- Y4Se3STe2 (space group C2): LAK (remark: doubtful: it includes the strain energy of another functional's geometry) alloy formation enthalpy from the Immm parent compounds Y2Se2Te and Y2S2Te 4.591 meV atom⁻¹